[HSE06] MnNiS4 (C2/m), sheet, 2 layers (remark: doubtful): electron affinity = 5.49 eV
[r2SCAN] ZrNbW2N4 (P-6m2): density of states within about 0.2 eV of the Fermi level = 0.192 states/eV per atom